Task: estimate the HSE06+D3(BJ) result for a near-interface hydrogen interstitial in a-SiO₂/ML-MoS₂ (at a depth of 0.4 Å inside the single-layer MoS₂ measured from interface 1, with 1 O bond(s) in the +1 charge state and 1 S bond(s) in the -1 charge state) (remark: one site in one model; includes a wider rearrangement of the stack; its depth differs with its charge; this method missed its lab check).
Answer: (+1/-1) charge transition level above the VBM of monolayer MoS₂ 1.81 eV, (+1/-1) thermodynamic charge transition level referenced to the conduction-band minimum of monolayer MoS₂, positive downward 0.31 eV, (+1/-1) charge transition level above the a-SiO₂ VBM 4.51 eV and conduction band minimum of amorphous SiO₂ minus the (+1/-1) charge transition level 2.97 eV